Calculations on Ag3(NO3)2(SCN) in P-1, no. 2 with DFT-HSE06 yield a calculated energy band gap of 3.40 eV. With DFT-HSE06, we obtain for YIn3Te4 in R-3m, no. 166 a calculated energy band gap of 0.00 eV.